First-principles data

BaSrIn$_{2}$ (space group Fm$\bar{3}$m, no. 225) / DFT (r2SCAN) / λ at the reflectance dip 690 nm / reflectance at the local minimum of the reflection spectrum 57 %
Ti$_{3}$Rh$_{2}$Ir (space group P4/mmm, no. 123) / DFT (r2SCAN) / λ at the reflectance dip 500 nm / reflectance at the local minimum of the reflection spectrum 50 %
Mg$_{9}$GaSn$_{2}$ (space group P4/mmm, no. 123) / DFT (r2SCAN) / λ at the reflectance dip 470 nm / reflectance at the local minimum of the reflection spectrum 74 %
La$_{5}$B$_{2}$O$_{2}$N$_{4}$ (space group C2/m, no. 12) / DFT (r2SCAN) / λ at the reflectance dip 560 nm / reflectance at the local minimum of the reflection spectrum 11 %
MgHfZn11 (space group C2/m) / DFT (r2SCAN) / λ at the reflectance dip 720 nm / reflectance at the local minimum of the reflection spectrum 59 %
Zn2InAs2 (space group P-3m1) / DFT (r2SCAN) / λ at the reflectance dip 450 nm / reflectance at the local minimum of the reflection spectrum 49 %
Sr₂TlN (space group Cmcm, #63) / r2SCAN+rVV10 / λ at the reflectance dip 550 nm / reflectance at the local minimum of the reflection spectrum 34 %
Y$_{2}$AlSb (space group Amm2, no. 38) / r2SCAN+rVV10 / λ at the reflectance dip 570 nm / reflectance at the local minimum of the reflection spectrum 37 %